First-principles data

CaEuFe4Si4 (#65), biaxially strained by -3% in the (010) plane, cell otherwise fixed by MACE-MPA-0 (machine-learned potential) => ΔE vs. the undeformed cell 22.92 meV/atom, direction-averaged in-plane stress σip (positive for tension) -8.308 GPa